Q: What does r2SCAN+rVV10 give for the (001) surface of indium aluminum arsenide In2AlAs3 in #119 (terminated by half a plane of In, with As and In beneath and, on the other side, terminated by half a plane of In, with As and Al beneath)?
A: The mean surface energy γ is 0.94 J m-2 and the mean surface stress (fxx + fyy)/2 (tension positive) is 0.5 N/m.

Task: estimate the r2SCAN+rVV10 result for a self-trapped electron in Sr4SeS3 in C2/m (remark: no self-trapped carrier was found).
Answer: self-trapping energy 0.00 eV

Task: estimate the HSE06 result for the CdBeGe2P4 (100) surface in #82 (terminated by half a plane of P, with P beneath, from the bulk band edges).
Answer: electron affinity 3.82 eV

Task: estimate the DD-RSH-CAM result for a cobalt substitutional on lithium (CoLi) in lithium boronitride (Li3BN2) in #14 (on the 4e position, fractional coordinates 0.24, 0.21, 0.31) (remark: further charges may be stable).
Answer: charge-state transition level (2+/+) referenced to the VBM 0.13 eV, charge-state transition level (2+/+) under the CBM 5.79 eV, charge-state transition level (+/0) referenced to the VBM 4.61 eV, charge-state transition level (+/0) under the CBM 1.31 eV, charge-state transition level (0/−) referenced to the VBM 5.48 eV and charge-state transition level (0/−) under the CBM 0.45 eV

Q: What does r2SCAN+rVV10 give for the C7H9Cl4Hg2NO (010) surface in #2 (Hg-terminated, with Cl beneath)?
A: The surface formation energy is 0.34 J m-2.

Q: What does r²SCAN give for O migration by the vacancy mechanism in CaF2 in Fm-3m (fluorite-type, on F's site, paired with a vacancy of F, charge 0)?
A: The ΔEm for 3D migration is 0.99 eV and the maximum saddle-point energy of jumps in which the solute moves is 0.99 eV.

Q: What does r2SCAN with HSE06 band edges give for a silicon substitutional on nitrogen (SiN) in Sr3P6O6N8 in #147 (6g site at (0.03, 0.33, 0.39))?
A: The charge-state transition level (3+/2+) referenced to the VBM is 0.54 eV, the charge-state transition level (3+/2+) under the CBM is 5.47 eV, the charge-state transition level (2+/+) referenced to the VBM is 1.13 eV, the charge-state transition level (2+/+) under the CBM is 4.88 eV, the charge-state transition level (+/0) referenced to the VBM is 2.59 eV and the charge-state transition level (+/0) under the CBM is 3.43 eV.

Q: What does r²SCAN give for migration of the lithium interstitial in carborundum (SiC) in #186 (4H, q = +1)?
A: The ΔEm for migration in the (0 0 1) plane is 2.01 eV and the upper bound on the 3D migration barrier is 2.06 eV.

Q: What does HSE06 give for Cl on S's site in CaSc2S4 in Pnma (site 4c at 0.47 0.25 0.28)?
A: The charge-state transition level (+/0) referenced to the VBM is 2.24 eV and the charge-state transition level (+/0) under the CBM is 0.03 eV.

Task: estimate the HSE06 result for the (110) surface of Cu2ZnSnS4 in I-42m (ending in Cu2S2 over ZnSnS2, from the bulk band edges).
Answer: electron affinity 5.15 eV

Task: estimate the r2SCAN with HSE06 band edges result for an oxygen substitutional on fluorine (OF) in potassium bismuth fluoride KBi4F13 in #82 (direct coordinates 0 0.5 0.25, Wyckoff symbol 2c) (remark: further charges may be stable).
Answer: charge-state transition level (3+/+) referenced to the VBM 1.05 eV, charge-state transition level (3+/+) under the CBM 5.55 eV, charge-state transition level (+/0) referenced to the VBM 1.24 eV, charge-state transition level (+/0) under the CBM 5.36 eV, charge-state transition level (0/−) referenced to the VBM 1.39 eV and charge-state transition level (0/−) under the CBM 5.21 eV

Task: estimate the HSE06 result for a chemically disordered alloy of AlPAs (89.2% As) in #216.
Answer: computed Eg (with SOC) 2.00 eV, computed minimum of Ec(k) − Ev(k) over the k-points evaluated 3.00 eV and computed band gap bowing parameter 0.21 eV